| formula | symmetry | experiment | method | result |
|---|---|---|---|---|
| CoGa8Ti2 | P4/mmm, no. 123 | - | r2SCAN | ρ_calc 7.13 g cm⁻³; formation energy ΔE_cp relative to the most competing phases 22 meV per atom; cohesive energy 3.67 eV per atom; Fermi-level density of states 0.36 per eV per atom |
| PbFCl-type ClFSr | - | - | r2SCAN | ρ_calc 3.97 g cm⁻³; formation energy ΔE_cp relative to the most competing phases -57 meV per atom; cohesive energy 4.93 eV per atom |
| BiNbO4 | P-1 | BiNbO4 (phase not stated): density 7.297 g/cm³ (from XRD lattice parameters) | r2SCAN | ρ_calc 7.36 g cm⁻³; formation energy ΔE_cp relative to the most competing phases 8 meV per atom; cohesive energy 5.64 eV per atom |
| Ag4Br5Cl | Cm, no. 8 | - | r2SCAN+rVV10 | ρ_calc 5.69 g cm⁻³; formation energy ΔE_cp relative to the most competing phases 54 meV per atom; cohesive energy 2.50 eV per atom |
| F2IRb | C2/m, no. 12 | - | r2SCAN+rVV10 | ρ_calc 4.16 g cm⁻³; cohesive energy 3.04 eV per atom |
| BeHI | Pna21, no. 33 | - | r2SCAN+rVV10 | ρ_calc 3.89 g cm⁻³; formation energy ΔE_cp relative to the most competing phases 47 meV per atom; cohesive energy 2.90 eV per atom |
| KNO | C2/m, no. 12 | - | r2SCAN | ρ_calc 2.45 g cm⁻³; formation energy ΔE_cp relative to the most competing phases 22 meV per atom; cohesive energy 3.67 eV per atom |
| CoLi2Si | F-43m, no. 216 | - | r2SCAN | ρ_calc 3.70 g cm⁻³; cohesive energy 3.29 eV per atom; Fermi-level density of states 0.54 per eV per atom |
| Cu2HgPbS4 | I-42m, no. 121 | - | HSE06 | ρ_calc 6.19 g cm⁻³; formation energy ΔE_cp relative to the most competing phases 56 meV per atom |
| HNTi2 | P-421m, no. 113 | - | r2SCAN | ρ_calc 4.87 g cm⁻³; cohesive energy 5.30 eV per atom; Fermi-level density of states 0.434 per eV per atom |
| Br4Cu2NaRb | I222, no. 23 | - | r2SCAN | ρ_calc 3.69 g cm⁻³; formation energy ΔE_cp relative to the most competing phases 41 meV per atom; cohesive energy 2.96 eV per atom |
| PdSbTe | P213, no. 198 | - | PBEsol | ρ_calc 8.49 g cm⁻³; Fermi-level density of states 0.44 per eV per atom |